Crystal; Space group; Method; Shear modulus μ [GPa]; Young's modulus E [GPa]
Mn3Zn2N; P4132; r2SCAN; 77; 183
Ba4 S9 Ta2; P321, #150; r2SCAN; 21; 54
Hf3 Pb1 S18 Sb3 Sc1 Ta2; P321, #150; r2SCAN; 16; 39
Mo1 Se14 V6; P6₃/m, #176; r²SCAN+D4; 24; 59
In2 O5 Si1; Pnnm, #58; r²SCAN+rVV10; 47; 124
Ba1 La1 Pt2 Si6; Amm2, #38; r2SCAN; 64; 160
ScCo2RuB2; Cmmm; r2SCAN; 127; 321
Er1 Si1 Zn1; P6₃/mmc, #194; r2SCAN; 71; 171
Ti2CoAl2Si; Cmcm; r2SCAN; 117; 277
Pt1 Se4; P2₁/c, #14; r²SCAN+D4; 19; 48
Be1 Ni3 Si2; Pnma, #62; r2SCAN; 90; 231
Ca2 O10 Rb1 Ta3; P2₁/c, #14; r2SCAN; 43; 112
O5 V2; P4̄m2, #115; r2SCAN; 40; 101
Hf3 In4 O12; P1̄, #2; r2SCAN; 67; 179
Zr6Pb3C4; P-6m2; r2SCAN; 75; 184
Al1 Cu4; P2₁3, #198; r2SCAN; 55; 148